First-principles data

a-InGaZnO4 (low density, 4.75 g/cc), O vacancy holding one H (charge 0; as H on metal; the missing O was bonded to 2 In, 1 Ga and 1 Zn; nearest metals Zn at 2.0 Å, Ga at 2.2 Å, In at 2.6 Å, In at 2.9 Å and Ga at 3.2 Å) by HSE06 (remark: not checked against measurements; a learned potential made the glass) => relative energy referenced to the average of the two adjacent charge states (if positive, not stable at any Fermi level) 0.40 eV